crystal, symmetry, functional, remark, result
RbMgAgTe₂, "I4̄m2, #119", SCAN, doubtful, hole effective mass (harmonic mean over directions) 0.865 m_e
GaAlTe₃, "Cmc2₁, #36", SCAN+rVV10, -, hole effective mass (harmonic mean over directions) 0.516 m_e
MgBe₃P₂N₆, "P1, #1", r2SCAN meta-GGA, -, hole effective mass (harmonic mean over directions) 2.275 m_e; shear modulus (VRH average) 150.9 GPa; Hill-averaged Young's modulus 365.6 GPa; highest phonon frequency at q = 0 for the cell used in the calculation 1063 cm⁻¹; mixing enthalpy with respect to Cmc21 Mg₂PN₃ and Cmc21 Be₂PN₃ 38.03 meV atom⁻¹; polycrystalline Poisson's ratio ν (Hill average) 0.211
Pb₄CdHgS₄Se₂, "P1, #1", r2SCAN meta-GGA, doubtful, hole effective mass (harmonic mean over directions) 0.436 m_e
Sr6As3I2Cl, C2/m, DFT (PBEsol), -, hole effective mass (harmonic mean over directions) 0.575 m_e; shear modulus (VRH average) 17.70 GPa; Hill-averaged Young's modulus 44.26 GPa; highest phonon frequency at q = 0 for the cell used in the calculation 169.9 cm⁻¹; mixing enthalpy with respect to R3̄m Sr₂AsCl and R3̄m Sr₂AsI 13.60 meV atom⁻¹; polycrystalline Poisson's ratio ν (Hill average) 0.250
Rb₄Sn₃GeSb₂Bi₂, "Cm, #8", HSE06 hybrid DFT, -, hole effective mass (harmonic mean over directions) 0.258 m_e; mixing enthalpy with respect to P3m1 Rb₂Sn₂SbBi and P3m1 Rb₂Ge₂SbBi 8.890 meV atom⁻¹
GaAl₄P₄N, "P1, #1", r2SCAN meta-GGA, -, hole effective mass (harmonic mean over directions) 0.461 m_e; highest phonon frequency at q = 0 for the cell used in the calculation 617.1 cm⁻¹; mixing enthalpy with respect to I4̄ GaAl₄P₅ and I4̄ GaAl₄N₅ 98.09 meV atom⁻¹
NaAlPb₂O₆, "R3, #146", r2SCAN meta-GGA, doubtful, hole effective mass (harmonic mean over directions) 3.083 m_e
CdAl₄P₄Se, "R3m, #160", r2SCAN meta-GGA, -, hole effective mass (harmonic mean over directions) 0.471 m_e
GaB₂N₂P, "I4̄m2, #119", DFT-LDA, -, hole effective mass (harmonic mean over directions) 0.331 m_e
NaCu₂VSe₄, "P4̄2m, #111", r2SCAN meta-GGA, doubtful, hole effective mass (harmonic mean over directions) 0.693 m_e
NaPt₂Se₃, "R3̄m, #166", r2SCAN meta-GGA, -, hole effective mass (harmonic mean over directions) 0.698 m_e
Rb2CaCd2Te4, C2/m, PBEsol+D3, -, hole effective mass (harmonic mean over directions) 0.463 m_e
TlMgInCl6, P312, DFT (PBEsol), -, hole effective mass (harmonic mean over directions) 0.779 m_e; shear modulus (VRH average) 8.32 GPa; Hill-averaged Young's modulus 22.02 GPa; elastic stiffness c11 42.32 GPa; elastic stiffness c12 20.56 GPa
Rb₂AuCl, "R3̄m, #166", DFT (PBEsol), -, hole effective mass (harmonic mean over directions) 2.729 m_e; shear modulus (VRH average) 6.46 GPa; Hill-averaged Young's modulus 16.75 GPa; elastic stiffness c11 21.23 GPa; elastic stiffness c12 7.44 GPa
ScIn₂AlN₄, "Cmmm, #65", TASK, doubtful, hole effective mass (harmonic mean over directions) 0.449 m_e
Cd₂Be₄S₅Se, "R3m, #160", r2SCAN meta-GGA, -, hole effective mass (harmonic mean over directions) 0.745 m_e
RbLi2PBr6, R-3, SCAN+rVV10, doubtful, hole effective mass (harmonic mean over directions) 2.587 m_e
CsRbSb₂STe₃, "P1, #1", DFT (PBEsol), -, hole effective mass (harmonic mean over directions) 1.446 m_e; shear modulus (VRH average) 5.01 GPa; Hill-averaged Young's modulus 13.02 GPa; highest phonon frequency at q = 0 for the cell used in the calculation 334.4 cm⁻¹; mixing enthalpy with respect to P1 Rb₂Sb₂STe₃ and P1 Cs₂Sb₂STe₃ -0.088 meV atom⁻¹; polycrystalline Poisson's ratio ν (Hill average) 0.298
PbCdSTe, R3m, DFT-LDA, -, hole effective mass (harmonic mean over directions) 0.434 m_e; shear modulus (VRH average) 10.54 GPa; Hill-averaged Young's modulus 28.40 GPa; elastic stiffness c11 68.92 GPa; elastic stiffness c12 51.71 GPa
Cd₄PbS₃Se₂, "Imm2, #44", DFT (PBEsol), -, hole effective mass (harmonic mean over directions) 2.188 m_e
potassium calcium iodide, "R3̄, #148", r2SCAN meta-GGA, doubtful, hole effective mass (harmonic mean over directions) 1.172 m_e
CAl4Cl6O, R3m, HSE06+D3(BJ), doubtful, hole effective mass (harmonic mean over directions) 1.335 m_e
Cu₂ZnSiS₂Te₂, "C2, #5", r2SCAN meta-GGA, -, hole effective mass (harmonic mean over directions) 0.424 m_e